Simulation summary

crystal	space group	theory	permittivity at 633 nm (ε1)	permittivity at 633 nm (ε2)
BiSnZr$_6$	Amm2	DFT (r2SCAN)	1.5	23
Pd$_2$Rh$_3$Ti$_4$	C2/m	DFT (r2SCAN)	7.0	24
Ga$_3$PdSc$_4$	Pmm2	DFT (r2SCAN)	-4.0	14
HfCrN	P4/nmm	DFT (r2SCAN)	7.1	18